Computed values

Compound, Symmetry, System, Theory, Remark, Electron affinity χ [eV]
AlAs (aluminium arsenide), -, "(10-10) film, thickness ≈ 14 Å, N substituted for the outermost As", LDA, -, 4.18
lead zinc oxide (PbZnO₂), P4mm, "sheet, 2 layers thick", r²SCAN, doubtful, 2.84
GeSnSSe(112̄0) slab, R3m, t_film = 6.0 Å, HSE06@PBE, -, 3.86
InSbSe₃, R3m, "sheet, 2 layers thick", PBE+D3(BJ), doubtful, 4.47